Crystal  Symmetry  Case  Functional  Result
orthorhombic ScZr2Co (1 1 1) surface  No. 62  without spin polarization  DFT-r2SCAN  work function 3.2 eV
orthorhombic Y5Ni2Te2  No. 63  -  DFT-r2SCAN  calculated band gap E_g 0.0 eV
Ca3AsN  Pnma  -  a learned potential, harmonic, on a structure that the potential relaxed and DFT didn't  MLIP-predicted lowest ω_opt(Γ) (< 0 if imaginary) 38 cm^-1; highest Γ-point phonon frequency without LO-TO splitting (machine-learning potential) 507 cm^-1; phonon ω_min over cell-doubling q (ML potential, < 0 if imaginary) 35 cm^-1; most negative phonon frequency (MLIP, 0 if no imaginary modes) 0 cm^-1; highest phonon frequency from a machine-learned interatomic potential 508 cm^-1; mean phonon frequency ⟨ω⟩ (MLIP) 220 cm^-1
tetragonal Mg16HfSn7Ge8P32 (1 1 0) surface  No. 82  -  DFT-r2SCAN  surface energy σ 0.8 J/m²
tetragonal BaCu4Al8  No. 139  -  r²SCAN+rVV10  {001} Wulff area fraction 0.9 %
Mg15Zn16SnS32  I-4m2  -  r²SCANh  volume 21 Å³ per atom
rhombohedral Ba3Ir2O9  No. 167  -  DFT-r2SCAN  enthalpy of formation -1.9 eV per atom
trigonal Mg2B (0001) surface  No. 164  -  DFT-r2SCAN  surface energy σ 0.7 J/m²